CH2As4 (space group Pm); rVV10; average distance from the As site to the atoms in its nearest-neighbour shell 2.284 angstrom
beta-selenium(IV) oxide, +1.6% biaxial strain in the (001) plane, other dimensions held; rVV10 (remark: without LO-TO splitting); ω_max(Γ) 860 cm⁻¹
tetragonal Rh2PdAuNi4Ge4 (space group No. 107), +1.6% biaxial strain in the (001) plane; PET-OMAD-S (machine-learned potential); volume per atom 13 Å^3/atom
cubic LaYIr4 (space group No. 216); DFT-r2SCAN; room-temperature resistivity 78 uOhm cm
KNaCdTe2 (space group I-4m2); DFT-PBEsol (remark: doubtful); average ε_∞ 6.562; n_∞ (orientational average) 2.562
monoclinic Rb2LiIrI4Br2 (space group No. 12); DFT-HSE06 (remark: doubtful: it includes the strain energy of another functional's geometry); mixing enthalpy with respect to P-3m1 Rb2LiIrBr6 and P-3m1 Rb2LiIrI6 0.288 meV per atom
monoclinic Mg2BeHgZn2Te6 (space group No. 5), +4.5% shear strain between [100] and [010]; DFT-r2SCAN; calculated band gap E_g 1.5 eV
hexagonal Mo4ZnC2P (space group No. 187), on the lattice of Nb4ZnC2P; optB86b-vdW; N(E) within ~0.2 eV of E_F 0.539 states/eV per atom